lutetium aluminum silicide (LuAl2Si2) (P-3m1) ((0001) in-plane biaxial strain of +1.6%) was studied in DFT-HSE06, where its electronic DOS in a window of about ±0.2 eV centered on the Fermi energy equals 0.242 states/eV per atom, its total energy per atom referenced to zero strain equals 4.947 meV per atom and its average of the two in-plane principal stresses (tension taken as positive) equals 2.402 GPa.
strontium zinc germanide (Sr2ZnGe3) (Cm) was studied in DFT-r2SCAN (remark: doubtful: it relaxed to a cell whose proportions differ from the given one's by over 8%), where its electronic DOS in a window of about ±0.2 eV centered on the Fermi energy equals 0.168 states/eV per atom.
lutetium sulfide (Lu4S) (R-3m) was studied in r2SCAN+SOC, where its electronic DOS in a window of about ±0.2 eV centered on the Fermi energy equals 1.020 states/eV per atom.
palladium boride (Pd3B2) (R-3c) was studied in HISS+SOC, where its electronic DOS in a window of about ±0.2 eV centered on the Fermi energy equals 0.124 states/eV per atom.
Within MVS, GeSbTe3 (P2_1/m) (under an applied pressure of 0.5 GPa) (remark: doubtful) is found to have an electronic DOS in a window of about ±0.2 eV centered on the Fermi energy of 0.471 states/eV per atom.
NbV2Rh3 (P4/mmm) was studied in rVV10, where its electronic DOS in a window of about ±0.2 eV centered on the Fermi energy equals 1.091 states/eV per atom.
magnesium cobalt boride (MgCoB) (P4/nmm) was studied in DFT-HSE06, where its electronic DOS in a window of about ±0.2 eV centered on the Fermi energy equals 0.155 states/eV per atom.
Within DFT-PBEsol, CoCuSn8 (C222) is found to have an electronic DOS in a window of about ±0.2 eV centered on the Fermi energy of 0.409 states/eV per atom, an isotropic shear modulus μ (Hill approximation) of 28.54 GPa, an isotropic Young's modulus in the Voigt–Reuss–Hill (VRH) scheme of 74.90 GPa, a Hill-averaged Poisson ratio of 0.312, an aggregate compressional wave velocity VP of 3.630 km s⁻¹ and a speed of sound (shear waves, polycrystal) of 1.897 km s⁻¹.
TiHf2SSe5 (Cm) (under an applied pressure of 3 GPa) was studied in rVV10, where its electronic DOS in a window of about ±0.2 eV centered on the Fermi energy equals 0.164 states/eV per atom.
Within PBEsol+SOC, intermetallic NbMoPd (P4/nmm) ((001) in-plane biaxial strain of +2%) is found to have an electronic DOS in a window of about ±0.2 eV centered on the Fermi energy of 0.736 states/eV per atom.
Within DFT-r2SCAN, intermetallic Nb4Pt (Fmmm) is found to have an electronic DOS in a window of about ±0.2 eV centered on the Fermi energy of 1.035 states/eV per atom.
Within DFT-r2SCAN, L12 Ni3Pt (Pm-3m) ((001) in-plane biaxial strain of +0.5%) is found to have an electronic DOS in a window of about ±0.2 eV centered on the Fermi energy of 1.230 states/eV per atom, an average Fermi velocity of 2.979 10⁵ m/s, a spin polarization near the Fermi level of -74.60 %, a highest spin magnetic moment among all atomic sites of 0.884 Bohr magnetons, a total energy per atom referenced to zero strain of 0.585 meV per atom and an average of the two in-plane principal stresses (tension taken as positive) of 1.494 GPa.